Calculated properties

We ran r2SCAN+rVV10 on a surface Ir atom (bonded to 9 Ir, and to C of the adsorbate; 0.1 Å above the adsorbate-free surface's top heavy atom; one of 2 alike) beside intact adsorbed C2H2 on uncovered (111) face of iridium (surface coverage 0.98 nm⁻²) and found that its shortest Ir–Ir bond is 2.67 Å, its maximum bond distance r_max(Ir–Ir) is 2.79 Å and its Ir–C bond length to the adsorbate is 2.02 Å.